{"formula": "Si(001)-2x1 with a chemisorbed Cl layer", "case": "band of the antisymmetric deformation of GeH3 bonded to Ge (2 modes per cell) at the reacting site after the step GeH4(g) + Cl* → GeH3* + HCl(g) (at a surface Ge atom next to Si), 2.4 nm² cell", "xc": "r2SCAN+rVV10", "remark": "the product may have lower forms", "intensity-weighted mean harmonic frequency [cm⁻¹]": 870, "harmonic frequency with H replaced by D [cm⁻¹]": 619}
{"formula": "α-cristobalite SiO2(101) with 4.9 single silanols per nm²", "case": "band of the O-H stretch of OH bonded to Si (the higher in wavenumber of 2 such; 2 modes per cell) at the reacting site after the step Hf-O-H* + HfCl4 → Hf-O-HfCl3* + HCl (earlier: HfCl4 binds at O-H and loses Cl as HCl, then H2O replaces the grafted group's Cl with OH, releasing HCl (three times)), 1.6 nm² cell", "xc": "rev-vdW-DF2", "remark": "such values missed their lab check in r2SCAN+rVV10; the product may have lower forms", "intensity-weighted mean harmonic frequency [cm⁻¹]": 3653}
{"formula": "monoclinic HfO2", "case": "defect pair of Si incorporated on the Hf sublattice and Sn incorporated on the Hf sublattice, charge +1, C1 symmetry, local vibrational mode: the 2nd highest of 3", "xc": "PBEsol at r2SCAN's lattice", "remark": "its lab check passed, but had no case like this", "wave number within the harmonic approximation [cm⁻¹]": 850}
{"formula": "β-Si3N4(0001) with surface densities of 6.0 nm⁻² for NH2 and 6.0 nm⁻² for NH", "case": "gain peak (mostly the C-H stretch of CH3 bonded to N) in the infrared difference spectrum (after less before, reacting groups only, field normal to the surface, 20 cm-1 line width) of the step N-H* + SiMe2(NMe2)2 → N-SiMe(NMe2)2* + CH4, 1.5 nm² cell", "xc": "r2SCAN+rVV10", "remark": "such values missed their lab check in r2SCAN+rVV10; the product may have lower forms", "wave number (harmonic) [cm⁻¹]": 2923}
{"formula": "GaN(0001) covered by 3/4 ML NH2 + 1/4 ML NH3 at Ga atop sites", "case": "band of the scissor of NH2 bonded to Ga (the 4th highest in wavenumber of 4 such; 3 modes per cell), 1.0 nm² cell", "xc": "r2SCAN+rVV10", "remark": "the slab has an unscreened polarization field", "intensity-weighted mean harmonic frequency [cm⁻¹]": 1520, "harmonic frequency with H replaced by D [cm⁻¹]": 1120}
{"formula": "hydroxyl-bearing (111) face of In2O3 (bixbyite structure) with 3.4 OH per nm² in bridging sites", "case": "band of the bend of OH bonded to three In (the lower in wavenumber of 2 such; 3 modes per cell), 1.8 nm² cell", "xc": "PBEsol", "remark": "such values missed their lab check in r2SCAN+rVV10", "intensity-weighted mean harmonic frequency [cm⁻¹]": 563}
{"formula": "α-Al2O3", "sg": "R-3c", "case": "C on O's site next to a vacancy of O, charge 0, C1 symmetry, local vibrational mode: the highest of 2", "xc": "PBEsol at r2SCAN's lattice", "remark": "its lab check passed, but had no case like this", "wave number within the harmonic approximation [cm⁻¹]": 1043}